First-principles data

Task: estimate the DFT-PBEsol result for Ti3Au3Zn3Al2Ga (space group P-1).
Answer: bulk modulus 135 GPa

Q: What does PET-OMat-S (machine-learned potential) give for CoPt2Cu (space group R3m)?
A: The bulk modulus is 199 GPa.

Task: estimate the MACE-MPA-0 (machine-learned potential) result for In4Ga2ScAlO12 (space group P1).
Answer: bulk modulus 72 GPa

Q: What does MEAM (force field) give for Ag5Cu (space group Cm)?
A: The bulk modulus is 118 GPa.

Task: estimate the DFT-PBEsol result for Zr4GaSi (space group I422).
Answer: bulk modulus 124 GPa

Task: estimate the EAM (force field) result for Fe5Ag2Pt2Ni (space group Pmm2).
Answer: bulk modulus 147 GPa

Task: estimate the rVV10 result for YInI6 (space group C2).
Answer: bulk modulus 14 GPa

Q: What does DFT-HSE06 give for Li4Sr4BiSb3 (space group I4mm)?
A: The bulk modulus is 35 GPa.

Task: estimate the PET-OMat-S (machine-learned potential) result for ordered Hf0.5Zr1.5TiNi (space group I4mm).
Answer: bulk modulus 114 GPa

Task: estimate the PET-OMat-S (machine-learned potential) result for La3GeN (space group P4/mbm).
Answer: bulk modulus 70 GPa

Q: What does MACE-MPA-0 (machine-learned potential) give for ordered Ba0.5Sr0.5Ga2Te4 (space group C222)?
A: The bulk modulus is 22 GPa.

Task: estimate the DFT-PBEsol result for Hf5ZrC3O2 (space group P1).
Answer: bulk modulus 209 GPa

Task: estimate the DFT-HSE06 result for TiIr2Al8 (space group Immm).
Answer: bulk modulus 143 GPa

Q: What does SevenNet-0 (machine-learned potential) give for La10N2O4Se7S (space group Cm)?
A: The bulk modulus is 65 GPa.

Q: What does MACE-MPA-0 (machine-learned potential) give for HfZr2Fe6Al3 (space group Immm)?
A: The bulk modulus is 142 GPa.

Q: What does PET-OMat-S (machine-learned potential) give for Sc3As2S (space group C2/c)?
A: The bulk modulus is 87 GPa.

Task: estimate the MACE-MPA-0 (machine-learned potential) result for Fe2Ni5 (space group R-3m).
Answer: bulk modulus 188 GPa

Q: What does SevenNet-0 (machine-learned potential) give for La3Al4Sn2 (space group C2/m)?
A: The bulk modulus is 58 GPa.

Task: estimate the DFT-PBEsol result for ScHf2NiCu2Al3 (space group Amm2).
Answer: bulk modulus 132 GPa

Task: estimate the rVV10 result for Mg4Se2I3Br (space group Cm).
Answer: bulk modulus 27 GPa

Q: What does DFT-HSE06 give for NiSnSb (space group R-3m)?
A: The bulk modulus is 93 GPa.

Q: What does DFT-PBEsol give for Nb3Te (space group Pm-3n)?
A: The bulk modulus is 183 GPa.

Q: What does PET-OMat-S (machine-learned potential) give for LaGd5PtMg2 (space group Amm2)?
A: The bulk modulus is 37 GPa.

Q: What does DFT-PBEsol give for GaTaO4 (space group C2/m)?
A: The bulk modulus is 180 GPa.